compound; system; functional; remark; Gibbs energy of activation at 25 °C taken as the largest increase from the reactants or any preceding minimum [kJ mol⁻¹]
aqueous cleavage of the Si-P bond of SiH2(OH)-PH2 (a cluster model of phosphorus-doped silicon) by HF with H3O⁺; microsolvated by 3 additional waters, 1 M etchant with its components preassociated, direct no-adduct channel other than the lowest identified; LC-ωPBE-D3(BJ)/SMD//B3LYP-D4; "this method missed its lab check; rough, as a constrained structure stands in for a saddle"; 68.1